* Rh4Au2Ni5 in P-1, No. 2, in the unit cell of Co2Rh4Ni5: HISS theoretical energy gap 0.00 eV
* Ca8Co in Fm-3m, No. 225, uniaxial [110] strain of +1.5%: GGA-PBEsol (remark: doubtful) electronic DOS in a window of about ±0.2 eV centered on the Fermi energy 0.788 states/eV per atom
* HfZrTa4Mo2C6 in Pm, -1.5% biaxial strain in the (010) plane: GGA-PBEsol mean atomic volume 12.0 Å3/atom
* Hf3TiTe8 in C2/m: rev-vdW-DF2 crystal density 7.663 g/cc, mean nearest-neighbour (NN) spacing 2.844 Å, a 27.37 Å, unit-cell parameter b 3.888 Å, lattice parameter c 6.740 Å, conventional unit cell angle β 104.2 °